Calculations on the iron gold fluoride FeAu₃F₇ (Cmmm) with PET-OMat-S (machine-learned potential) (remark: doubtful: it relaxed to a cell whose proportions differ from the given one's by over 8%) yield an atomic volume of 18.8 Å3/atom.